DFT results

rev-vdW-DF2//r2SCAN+rVV10 predicts that the reaction 1/2 I2(g) → I(surface) on bare Rh(111) following iodine adsorption, 1.3 × 10¹⁴ cm⁻² I added (in-plane supercell area: 0.75 nm2) (remark: r2SCAN+rVV10 missed its lab check; its electronic state is in doubt; r2SCAN+rVV10's magnetism here may be an artefact) has a ΔE_r averaged over coverage from 0 to this value of -2.26 eV.
ωB97M-V//ωB97X-D3(BJ) predicts that the reactant complex of the gas-phase ligand exchange Co(acac)2 + SiH2I2 → Co(acac)I + SiH2IOC(CH3)(CHC(CH3)(O)) (quartet; acac: acetylacetonate) (remark: not checked against measurements) has an enthalpy at 298 K with respect to the infinitely separated reactants of -28.8 kJ mol⁻¹.
r²SCAN gives the vacancy–S complex (VSi–SC) in 4H-SiC [#186] (energetically preferred configuration in each charge state) (remark: not checked against measurements) a relaxation volume of the defect with charge -1, electron chemical potential at the VBM of 8.0 Å3, a defect relaxation volume in charge state -1 at E_F = E_CBM of 7.7 Å3, a strain derivative of the defect formation energy, dE_f/dε, for biaxial tension in the (001) plane, q = -1, E_F at the VBM of -136 meV/%, a dE_f/dε for uniaxial stress ∥ [100] (ε > 0 in tension, q = -1, E_F = E_VBM, min. over orientations) of -65 meV/% and a maximum strain derivative of the defect formation energy over orientations, uniaxial tension along [100], charge state -1, Fermi level at the VBM of -39 meV/%.
transition-state theory on RPBE//r2SCAN+rVV10 predicts that the etch step (*O)3Si(OH) + HCl(g) → (*O)3SiCl + H2O(g) (HCl replacing OH) on amorphous SiO₂ bearing 2.1 trimethylsiloxy groups and 2.1 OH groups per nm² (reaction site: Si, initial bonds to O: 1.60, 1.61, 1.62 and 1.65 Å, bond broken: 1.62 Å, cell area: 1.45 nm²) (remark: r2SCAN+rVV10 missed its lab check on barriers; one patch of a glass that a learned potential made; one site of one small amorphous model) has a log10(r/s⁻¹) for barrier crossing per vacant site from the gas at 1 Torr and 25 °C of -29.2, a log10(r/s⁻¹) for barrier crossing per vacant site from the gas at 1 Torr and 250 °C of -15.7 and a log10(r/s⁻¹) for barrier crossing per vacant site from the gas at 1 Torr and 600 °C of -8.5.
detailed balance with unit sticking on rev-vdW-DF2 predicts that SiF4 adsorbed on Ir(100) (remark: this method missed its lab check on binding energies) has a log10 of the desorption rate constant in s⁻¹ at 200 °C of 13.1, a log10 of the desorption rate constant in s⁻¹ at 300 °C of 13.3 and a log10 of the desorption rate constant in s⁻¹ at 400 °C of 13.4.
LAK ΔSCF on r2SCAN geometries gives a Ga atom (with a share of the trapped electrons; neighbours O at 1.86, 1.95 and 2.01 Å; nearest metal Zn at 2.42 Å; 1.7 Å from the defect) at an O vacancy with one H 2.3 Å away (charge -1; as H on metal; the missing O was bonded to 2 Ga and 1 Zn; the metals nearest to the vacant site are Zn at 1.2 Å, Ga at 1.7 Å, Ga at 2.5 Å, Ga at 3.0 Å and Ga at 3.1 Å) in amorphous gallium-zinc oxide (2:1 Ga:Zn) (remark: not checked against measurements; a learned potential made the glass; metals trap two of the electrons; without the cell's charged background, about 0.2 eV higher per unit of positive charge) a Ga 2p core-level shift (CLS) from the mean Ga binding energy in the pristine film of -0.64 eV.
RPBE gives AlAs [#216] (tensile axis ∥ [221], all other σ_ij = 0) a true stress σ at a tensile strain of 15% of 11.7 GPa, a true stress σ at a tensile strain of 17.5% of 12.3 GPa, a true stress σ at a tensile strain of 19% of 12.4 GPa, a true stress σ at a tensile strain of 20% of 12.3 GPa, a true stress σ at a tensile strain of 21.2% of 12.0 GPa and a true stress σ at a tensile strain of 22.5% of 11.5 GPa.
DD-PBE0 on HSE06 geometries gives O on P's site next to Si on Ga's site in zinc-blende GaP [F-43m] (charge +1, spin 1/2, about Cs symmetry, nucleus: P with 4 Ga at 2.33 to 2.37 Å, 2.33 Å from the atom with the most spin, mean of 2 alike) (remark: this charge is never the stable one) a Voronoi spin population of the atom of 0.039 electrons.
ωB97M-V/SMD//B3LYP-D4 gives the INT3 species formed when water cleaves the Si-N bond of the SiCN cluster model SiF₃-NHSi(CH₃)₃ in aqueous solution (3 further explicit waters, in pure water, associative path; at this point: adduct) a WBI of the Si–N bond to the leaving group of 0.46, a central Si atomic charge (IAO) of 2.00 e, an IAO partial charge of the leaving nitrogen atom of -0.93 e and a Wiberg index of the Si–O bond just formed of 0.74.
r²SCAN predicts that Mg substituted at the W position in non-crystalline W₃₆Si₁₄N₅₀ (average over sites) (remark: not checked against measurements; a learned potential made the glass; only 1 site gave a value; sites were chosen for an easy hop of the host's atom) has a defect-pair binding energy with a neighbouring V_W (positive: attractive, negative: repulsive) of 0.77 eV and a difference in vacancy-mediated diffusion activation energy from W self-diffusion, taken as barrier difference less vacancy binding energy of -0.77 eV.
LDA predicts that antipolar orthorhombic (Pbca) Hf0.5Zr0.5O2 with Se on 1.56% of the anion sites (stress-free, one quasi-random Hf16Zr16O63Se cell) (remark: not checked against measurements) has a ΔE vs. Pca2_1 of -17.1 meV per formula unit.
PBEsol on HSE06 geometries gives a Ru substitutional on Al (RuAl) in α-Al₂O₃ (charge -2, spin 1/2, about C1 symmetry, nucleus: O with 3 Al at 1.77 to 1.90 Å and 1 Ru at 2.10 Å, 2.1 Å from the atom with the most spin) (remark: this charge is never the stable one) an isotropic ¹⁷O hyperfine constant A_iso of -0.80 MHz, an axial component of the ¹⁷O hyperfine tensor, (A∥ − A_iso)/2 of -1.22 MHz, an eQV_zz/h at the ¹⁷O nucleus of 2.22 MHz and a Voronoi spin population of the atom of 0.007 electrons.